Simulation summary

## BaMoO4 [#62]
DFT-HSE06 results
calculated least direct gap: 5.89 eV
calculated band gap with spin-orbit coupling: 5.89 eV
experimental value: BaMoO4 (scheelite, I41/a): optical gap 4.47 eV (powder, ball-milled 30 min at 850 rpm, crystallite size 27 nm, UV-Vis absorption), optical gap 4.5 eV (powder, ball-milled 5 h at 500 rpm, crystallite size 24 nm, UV-Vis absorption)

## Mn2OF3 [#62]
r2SCAN+U results
calculated least direct gap: 1.29 eV

## NiRuF5 [#15]
r2SCAN+U results
calculated least direct gap: 0.75 eV

## SnTaV3O12 [#161]
DFT-HSE06 results
calculated least direct gap: 4.09 eV
calculated band gap with spin-orbit coupling: 4.03 eV
calculated least direct gap with spin-orbit coupling: 4.09 eV

## Tl3PmY2S6 [#12]
DFT-HSE06 results
remark: 4f levels left out
calculated least direct gap: 2.59 eV
calculated band gap with spin-orbit coupling: 2.08 eV
calculated least direct gap with spin-orbit coupling: 2.41 eV

## KAsBrF3 [P-1]
DFT-HSE06 results
calculated least direct gap: 5.20 eV
calculated band gap with spin-orbit coupling: 5.04 eV

## C2H9CoNO7P2 [#2]
r2SCAN+U+rVV10 results
calculated least direct gap: 3.81 eV

## NaBaAlS3 [#62]
DFT-r2SCAN results
calculated least direct gap: 3.10 eV

## CaTi4N6 [#63]
DFT-HSE06 results
calculated least direct gap: 1.46 eV
calculated band gap with spin-orbit coupling: 1.09 eV

## C12H12N2O2S2 [P21/c]
DFT-HSE06 results
calculated least direct gap: 3.83 eV
calculated band gap with spin-orbit coupling: 3.83 eV

## Li2MnI4 [#121]
DFT-HSE06 results
calculated least direct gap: 4.50 eV
calculated band gap with spin-orbit coupling: 4.27 eV

## C9H9Br3N2O3 [#2]
DFT-HSE06 results
calculated least direct gap: 4.36 eV
calculated band gap with spin-orbit coupling: 4.27 eV

## CeCm2O6 [P-3m1]
DFT-HSE06 results
calculated least direct gap: 0.20 eV

## NaAl(SeO4)2 [#12]
DFT-HSE06 results
calculated least direct gap: 5.60 eV
calculated band gap with spin-orbit coupling: 5.35 eV

## KMoH2Br8 [#2]
DFT-HSE06 results
calculated least direct gap: 1.16 eV

## RbNaAt2 [#166]
DFT-HSE06 results
calculated least direct gap: 3.62 eV
calculated band gap with spin-orbit coupling: 2.66 eV
calculated least direct gap with spin-orbit coupling: 2.66 eV